Calculated properties

La4Ni3PtSi4 [C2] by r2SCAN meta-GGA → avg. distance from Ni to its 3 NNs 2.360 Å, avg. distance from Pt to its 3 NNs 2.497 Å